LDA predicts that tetragonal Sr3Tl (space group P4/mmm) (lattice parameters set to Sr3Al values) has a G_Hill of 12.15 GPa, a Hill Young's modulus EH of 31.89 GPa, an elastic tensor component C11 of 48.10 GPa, an elastic tensor component C12 of 15.50 GPa, an elastic tensor component C13 of 25.16 GPa and an elastic tensor component C33 of 29.95 GPa. r2SCAN predicts that orthorhombic AlMo5 (space group Cmmm) (+0.75% biaxial strain parallel to (010)) has a distance from molybdenum to the furthest atom in its first coordination sphere of 3.259 Å and a strain perpendicular to the (010) plane of -0.711 %. HSE06 predicts that rhombohedral Lu6TeO12 (space group R-3) has a formation energy from the elements of -3.25 eV/atom. RS-DDH predicts that monoclinic CaSiP2O8 (space group C2/c) (-3.6% [001] uniaxial strain) has a computed E_gap of 9.41 eV.